DFT results

| formula | case | method | remark | result |
|---|---|---|---|---|
| dimer-reconstructed Si(100)-(2×1) surface with each dimer atom capped by one H | etch step (*Ge)2(*GeH)SiH + HCl(g) → (*Ge)(*GeH)SiHCl + *GeH (HCl breaking the Si-Ge back bond; Ge in place of three of the site's Si neighbours), lateral cell area of 1.18 nm² | HSE06-D3(BJ)//r²SCAN+rVV10 | r2SCAN+rVV10 missed its lab check on barriers; a lower path may exist; other bonds change too | intrinsic barrier from the adsorbed state 1.43 eV; transition-state energy vs. reactants at infinite separation 1.21 eV; overall barrier height, max(Ej − Ei) for state j after state i 1.43 eV |
| otherwise H-terminated 4H-SiC(000-1) with bilayer steps | reaction F* + H* → HF(g) (recombinative desorption) at an atom of a step's edge and the lower terrace's nearest (Si-F and C-H), 2.62 nm² slab cell | r²SCAN+rVV10 | this method missed its lab check on barriers; a state with two lone dangling bonds may have a lower, spin-polarized form; the saddle may be that of another motion | activation energy 4.78 eV; reverse barrier from the adsorbed products 0.03 eV; max(Ej − Ei) over all states i and later states j of the reaction path, including the desorbed state 5.08 eV |